Simulation summary

formula; symmetry; system; functional; result
Rh₃Cu₅; R3̄m, no. 166; -; r2SCAN; "spin polarisation of the current, negative for the minority spin 2 %; lowest plasma frequency of any direction 4.82 eV; highest plasma frequency of any direction 5.39 eV; resistivity times mean free path 7.9 10⁻¹⁶ Ω m²; resistivity times mean free path, along the best axis 7.7 10⁻¹⁶ Ω m²; resistivity times mean free path, along the worst axis 8.2 10⁻¹⁶ Ω m²"
ordered Zr₀.₅Ti₀.₅N(110); P4/mmm, no. 123; -; r2SCAN; adsorption energy of whole NH3 in r2SCAN -0.85 eV
LiGdMo₂O₈ (lithium gadolinium molybdate); P2/c, no. 13; (100) facet; r2SCAN; ionization energy 7.52 eV
Gd₃InO₆; R3̄, no. 148; -; r2SCAN; "density 7.53 g/cm³; energy above competing phases 8 meV/atom; cohesive energy 6.40 eV/atom"